Formula, Space group, System, Theory, Remark, Surface energy per unit area [J/m²]
Ga3Al4SbAs6, C2, (104) face, r²SCAN, -, 0.76
Ti2TaNbC4, P63mc, (10-10) face, r²SCAN, -, 2.12
Cs3SbO, P-4m2, (111) surface, r²SCAN+rVV10, may be polar, 0.25
TbCoSi3, I4mm, "(100) face, NM calculation", r²SCAN, -, 1.36
Li3Mg2Zn2NbS8, P-4, (001) face, r²SCAN, -, 0.54
Fe3B2, P4/mbm, (211) face, r²SCAN, -, 2.66
Na4In2Te3, R-3m, (01-15) face, r²SCAN+rVV10, -, 0.28
Zr15GeO32, P1, (110) face, r²SCAN, -, 1.31
Cu2Ta4O11, C2/c, (20-1) face, r²SCAN+U, -, 1.26
Al3RuO6, R-3c, (10-11) face, r²SCAN, -, 1.80
Ta6CN2, P312, (11-22) face, GGA-PBEsol, -, 3.40
Zr6ReZn5, Cmmm, (132) face, r²SCAN, -, 1.88
YNiGa, Pnma, "(210) face, NM calculation", r²SCAN, -, 1.39
Rb2BeSiO4, P63mc, (21-30) face, r²SCAN, -, 0.45
copper germanate (CuGeO3), Pmmn, (102) face, r²SCAN+U+rVV10, -, 0.28
Ta4Ni4In3Ga, P-43m, "(111) face, NM calculation", GGA-PBEsol, may be polar, 2.19
Sn2GeO6, P21/c, (10-2) face, r²SCAN+rVV10, -, 1.56
ordered ScAs0.5P0.5, P4/nmm, (001) face, r²SCAN, -, 0.68
Fe3Al2Si4, Cmcm, "(112) face, NM calculation", r²SCAN, -, 2.02
Sr4PtBO3N, Imm2, (001) face, r²SCAN+rVV10, perhaps lowered by a distortion, 0.71
Co2Pt2N, I4/mmm, (105) face, r²SCAN, -, 1.55
Sr10Ca2Ga4Al10O32Te, I-4, (100) face, r²SCAN, perhaps lowered by a distortion, 1.45
HfW2B3, Cmcm, (131) face, r²SCAN, -, 3.08
GdIn6GaSe20, P21, (20-1) face, r²SCAN+rVV10, -, 0.14
YHf2, P6/mmm, (21-31) face, r²SCAN, -, 1.70
Ti3Nb2Au3C4, P63/mmc, (0001) surface, GGA-PBEsol, -, 1.14
CaZn2N2, P-3m1, (0001) face, r²SCAN, -, 0.93
Fe2Cr4O15, C2, (201) surface, r²SCAN+U+rVV10, -, 0.38
potassium nitrate (KNO3), R-3c, (10-11) face, r²SCAN+rVV10, -, 0.21
palladium tetrafluoride (PdF4), Fdd2, (001) face, r²SCAN+rVV10, may be polar, 0.70
Zr2Re3Os, R-3, (11-20) face, r²SCAN, -, 2.85
Na4W5S20, P1, (001) face, r²SCAN+rVV10, -, 0.10